DFT results

Calculations on a short-circuited TiN(111)/ZrO2(001)/TiN(111) capacitor with a polar Pca2_1 film and Ti-terminated electrodes (8 cation planes thick, rock-salt TiN strained to fit the film, abrupt single-domain model, polarization counted from cubic fluorite) with r²SCAN+rVV10 (remark: not checked against measurements) yield an electrode ε_2 (lower principal value, matched to film, tensile +) of 1.7 % and an electrode ε_1 (higher principal value, matched to film, tensile +) of 1.9 %.
With r²SCAN-D4/SMD//B3LYP-D4, we obtain for the Si-N cleavage reaction in the SiN_x wet etch by aqueous H3PO4 (model cluster Si(NHSiH3)(NH2)2-NH2) (3 further explicit waters, etchant at 1 mol/L, associative path) (remark: this method missed its lab check; the change with temperature is unreliable; ωB97M-V's Si-N barriers are far below those from measured etch rates) a log10 of the Eyring rate constant per bond (s⁻¹) at 80 °C and 1 M etchant of 7.4 and a log10 of the Eyring rate constant per bond (s⁻¹) at 160 °C and 1 M etchant of 8.5.
With LAK ΔSCF on r²SCAN geometries, we obtain for a Hf atom (bonded to 6 O at 1.95 to 2.74 Å and 1 F at 2.23 Å; bonded to the added F; 3.2 Å into the orthorhombic Hf0.5Zr0.5O2 from the electrode's outer plane that the polarization points away from) at F on O's site (1.9 Å into the orthorhombic Hf0.5Zr0.5O2 from the electrode's outer plane that the polarization points away from) in a stack of orthorhombic Hf0.5Zr0.5O2 between W(001) electrodes with 6.0 more O per nm² (remark: atoms' shifts narrowly missed their lab check; one small model of the interface; the stack has a lower, rebuilt form; the frozen core made Hf's shifts 21% too large in test molecules) a ΔE_B(Hf 4f) relative to the same atom in the defect-free system of 0.02 eV.
With B2GP-PLYP-D3(BJ)//ωB97X-D3(BJ), we obtain for the gas-phase dissociative ionization e⁻ + IrCp(PF3) → IrCp⁺ + PF3 + 2 e⁻ (remark: not checked against measurements; a ground state's spin is unsure) a thermodynamic threshold energy at 0 K of 9.37 eV.
Calculations on ZrMoGe (zirconium molybdenum germanide) (Pnma, orthorhombic) (r2SCAN structure, axes b < a < c) with r²SCAN yield a specific Sharvin conductance, (111) plane of 0.305 ×10¹⁵ S/m².
Calculations on SiMe(OMe)3 adsorbed on bare Cu(111) (coverage 1.14 per nm², intact) with rev-vdW-DF2 yield a closest bonding distance of adsorbate O to surface Cu of 2.36 Å.
With HSE06 at r²SCAN's lattice, we obtain for the Ca–P complex (Ca_{Ga}–P_{N}) in wurtzite gallium nitride (P63mc, hexagonal) (charge +1, C1 symmetry, local vibrational mode: the highest of 3, in a phonon gap) (remark: its lab check passed, but had no case like this) a harmonic wavenumber of 498 1/cm.
Calculations on InCl3 + Al(C2H5)3 → In(C2H5)Cl2 + Al(C2H5)2Cl (gas-phase ligand exchange) with transition-state theory with Eckart tunneling on PBE0-D3(BJ)//ωB97X-D3(BJ) (remark: not checked against measurements; in ωB97M-V at 300 °C it's limited by collisions, so only an upper bound; part of the path wasn't followed, so the barrier may be higher; overstated, as the saddle lies below the reactants) yield a log10 of the high-pressure-limit rate constant (cm³ molecule⁻¹ s⁻¹) at 100 °C of -9.6, a log10 of the high-pressure-limit rate constant (cm³ molecule⁻¹ s⁻¹) at 200 °C of -9.5, a log10 of the high-pressure-limit rate constant (cm³ molecule⁻¹ s⁻¹) at 300 °C of -9.5 and a log10 of the high-pressure-limit rate constant (cm³ molecule⁻¹ s⁻¹) at 400 °C of -9.5.
With r²SCAN+rVV10, we obtain for Hf(NEt2)4 adsorbed on amorphous SiO2 with 4.1 F per nm² (coverage 0.69 per nm², intact) (remark: not checked against measurements; one small patch, and a learned potential made the glass; the surface is metastable, as it has a lower form) an adsorption energy (negative if bound) of -1.35 eV.
With ωB97M-V/SMD//B3LYP-D4, we obtain for the aqueous cleavage of the Si-O bond of Si(OSiH3)F2-OSiH3 (a cluster model of SiO2) by H2PO4⁻ (3 further explicit waters, etchant at 1 mol/L, associative path) (remark: this method missed its lab check; in ωB97M-V/SMD it lies below a neighboring minimum, so is no barrier from that side) a Gibbs free energy of the first transition state (Si-O bond formation) relative to the separated reactants at 25 °C of 18.0 kJ mol⁻¹, a free energy of the third activated complex (H transfer) relative to the sum of the individual reactant free energies at 25 °C of 33.7 kJ mol⁻¹ and a G(TS4) − G(separated reactants) for H transfer at 25 °C of 30.9 kJ mol⁻¹.
Calculations on (cyclopentadienyl)tris(dimethylamido)hafnium adsorbed on a full inhibitor layer of 1,3-dimethylimidazol-2-ylidene (bound by IMe + H* → C5H9N2*; 0.8 per nm²) on amorphous HfO2 film surface with an areal OH density of 6.7/nm² (1.19 nm² cell) with r²SCAN+rVV10 (remark: not checked against measurements; it binds more strongly between the inhibitors; one patch of a glass that a learned potential made) yield an adsorption energy for molecular (undissociated) adsorption, negative if favourable of -1.37 eV.
With r²SCAN, we obtain for an O atom (bonded to 1 In, 2 Ga and 1 Zn; 2.93 Å from the defect) at an O vacancy holding two H (charge +2; as one H on metal and a hydroxyl; the missing O was bonded to 2 Ga and 1 Zn; nearest metals Ga at 1.8 Å, Ga at 1.9 Å, Zn at 2.5 Å, Zn at 3.9 Å and Ga at 3.9 Å) in a-InGaZnO4 (remark: not checked against measurements; a learned potential made the glass; without the cell's charged background, about 0.2 eV higher per unit of positive charge; with the core hole its sign may differ) an O 1s binding energy shift in the initial-state approximation, relative to the O mean in the pristine film of 0.64 eV and an initial-state ΔBE(O 1s) vs. the same atom without the defect of 0.12 eV.
With RPBE at r²SCAN's lattice, we obtain for the vacancy–H complex (V_{O}–H_{i}) in bixbyite indium oxide (Ia-3, cubic) (charge +1, C1 symmetry, local vibrational mode: the highest of 3) (remark: the H fills the vacancy) a harmonic wavenumber of 1069 1/cm.
With r²SCAN on r²SCAN+rVV10 geometries, we obtain for a slab model of the tetragonal Hf0.5Zr0.5O2 (001) surface (P42/nmc, free-standing, 6 cation layers) (indexed on a 3.6 × 3.6 × 5.2 Å cell, Hf and Zr in alternate planes, at +3% biaxial strain, bare, held to its symmetry) (remark: not checked against measurements) a bulk energy change from the unstrained monoclinic (P21/c) phase to the parent crystal at the slab's strain of 207.1 meV per cation.
With scalar-relativistic CCSD(T), we obtain for the isolated neutral Be–Ir diatomic system (lowest electronic state found, relative to the separate atoms) (remark: not checked against measurements) a V(r = 0.45 Å) of 669.6 eV, a V(r = 0.5 Å) of 487.8 eV and a V(r = 0.6 Å) of 273.3 eV.
Calculations on the reaction MoO(CH3)Cl* → MoOCl* + CH3* on Mo(110) with rev-vdW-DF2 (remark: an earlier saddle may be higher) yield a Mo-C separation at the saddle point for the dissociating bond of 3.00 Å, a ν‡ (magnitude of the imaginary frequency, fixed slab) of 126 1/cm, a net Bader charge of the adsorbate at the transition state of -1.62 e and a ZPE(TS) − ZPE(reactant state) of -0.01 eV.
Calculations on H on Se's site in free-standing monolayer 1T-SnSe2 with HSE yield a preferred charge state when the Fermi level lies at the middle of the band gap of 1 e, a most positive thermodynamically stable charge of 1 e and a lower limit of the stable charge-state range of 0.00 e.
Calculations on Sr-doped antipolar orthorhombic Pbca ZrO2 with 3.12% Sr on the cation sites and 1.56% charge-compensating O vacancies on the O sites (clamped to the polar phase's (001) plane at -1% biaxial strain, in its own lowest orientation, one quasi-random Zr31SrO63 cell) with r²SCAN (remark: not checked against measurements) yield an energy above the polar Pca2_1 film of -15.5 meV per formula unit.
Calculations on the reaction Ni(NH3)* + NH3(g) → Ni(NH3)2* at a top Ni atom (originally bonded to 5 Cl) on NiCl2(10-14) (1.44 nm² cell) with ωB97M-V//r²SCAN+rVV10 (remark: not checked against measurements) yield a reaction energy of ligand uptake of -0.72 eV.
Calculations on [VO(OH)(H2O)4]2+ in water (octahedral, singlet) with B3LYP-D4/C-PCM with no outer waters yield a V–O_oxo distance of 1.555 Å, a V–O_OH distance of 1.740 Å, a shortest V–O(water) distance of 2.017 Å and a longest V–OH2 bond length of 2.244 Å.
With ωB97M-V//PBE0-D3(BJ), we obtain for gaseous Ni(iPr-dad)2 (iPr-dad: 1,4-diisopropyl-1,4-diazabutadiene) (remark: spin-contaminated) a ground-state spin multiplicity of 1.
Calculations on the gas-phase dissociative electron attachment e⁻ + HfI(NMe2)3 → Hf(NMe2)3⁻ + I with r²SCAN-D4//ωB97X-D3(BJ) (remark: not checked against measurements) yield a thermodynamic threshold energy at 0 K of 4.16 eV.
Calculations on an ordered monolayer of the carboxylic acid C12H24O3 (R-COOH → RCOO* + ½ H2, R = 11-hydroxyundecyl) on bare Ru(0001) (5.29 molecules per nm², 1 per cell) with rev-vdW-DF2 (remark: not checked against measurements) yield an average reaction energy per adsorbate (uncoated surface and gas as reference, negative = favourable) of -2.18 eV, a monolayer formation energy per unit area from the uncoated surface and the gas (negative if favourable) of -11.5 eV/nm² and a work function of the unfunctionalized surface of 5.35 eV.
Calculations on the detachment of the N,N'-dimethylacetamidinate ligand from Al(Me-amd)Cl* to form AlCl* + Me-amd* on IrAl(110) with a mixed Al–Ir top layer (Me-amd: N,N'-dimethylacetamidinate) with harmonic transition-state theory on RPBE//rev-vdW-DF2 yield a log10 k_fwd (s⁻¹) at 200 °C of 10.2, a log10 k_fwd (s⁻¹) at 300 °C of 10.6, a log10 k_fwd (s⁻¹) at 400 °C of 10.9 and a log10 of the reverse rate coefficient in s⁻¹ per surface site at 300 °C, for unit coverages of the reacting species of 9.4.
With ωB97M-V//ωB97X-D3(BJ), we obtain for the Cl-loss channel forming RuF2Cl⁻ in DEA to gaseous RuF2Cl2 (remark: not checked against measurements; a ground state's spin is unsure) a thermodynamic threshold energy at 0 K of -1.12 eV.
Calculations on a C atom (bonded to 2 H, C and S) of intact adsorbed EtSH on Al(111) (clean surface) (coverage 0.91 per nm²) with RPBE ΔSCF on r²SCAN+rVV10 geometries (remark: its lab check passed, but had no case like this) yield an E_B(C 1s) (E_F = 0, calibrated to one experimental line) of 285.81 eV.
With r²SCAN+rVV10, we obtain for the reaction Hf(acac)3* + F* + Sn(acac)2(g) → Hf(acac)4* + SnF(acac)(g) at a top Hf atom (originally bonded to 6 F) on HfF4(100) (1.52 nm² cell) (remark: not checked against measurements; a state may be metastable; crowded by its periodic images) a reaction energy of ligand uptake of 0.53 eV.
With r²SCAN+rVV10, we obtain for a (110) superlattice of rutile TiO2 and HfO2 (3 and 1 cation planes in turn, stress-free, space group Pm) (remark: not checked against measurements; the rutile cell can't hold a distortion that may lower it) an average Ti–ligand bond length of 1.954 Å, a length of the shortest bond to any titanium atom of 1.835 Å, a Ti-site ECoN of 5.5, a maximum titanium offset with respect to its site in the ideal structure of 0.20 Å, an average Hf–ligand bond length of 2.038 Å and a length of the shortest bond to any hafnium atom of 2.010 Å.
With PBE0-D3(BJ) on r²SCAN+rVV10 geometries, we obtain for the reaction Si-Si + NH3 → Si-NH2 + H-Si of one molecule with one Si-Si bond in H12Si108 model of a-Si:H with 10% H (mean over 3 typical bonds) (remark: barely checked against measurements; a learned potential made the glass; some cells of the glass have a lower form; probably about 0.2 eV too low, to judge by coupled cluster on molecules; many such bonds gave no path; at some sites a higher saddle may lie on the way) an E(TS) − E(free molecule) − E(empty glass) of 3.46 eV.
Calculations on the reaction SiH2Cl2(g) → SiHCl2* + H* (dissociative adsorption) at the two atoms of one dimer (bare Si and bare Si) on clean Si(001)-2×1 with +3.0% in-plane biaxial strain (2.51 nm² cell) with HSE06-D3(BJ)//r²SCAN+rVV10 (remark: not checked against measurements) yield an adsorption energy before reaction (negative if bound) of -0.60 eV and an energy change on going from the separated reactants to the product of -2.54 eV.
With r²SCAN+rVV10, we obtain for t-HfO2 (space group P42/nmc) co-doped with 12.5% Y and 6.25% Ge on cation sites plus 3.12% compensating V_O per O site (stress-free, one quasi-random Hf26Y4Ge2O62 cell) (remark: the tetragonal cell is distorted, and is tetragonal only on average) a cell volume divided by the number of cation sites of 33.24 Å3.
Calculations on cyclic surface species [CH(SiH2)CHCHCHCH] on the Si termination of NiSi2(111) with RPBE//rev-vdW-DF2 (remark: the same calculation in rev-vdW-DF2 missed its lab check) yield a ΔE_form with SiH4, CH4 and H2 gases as the energy reference of 6.34 eV.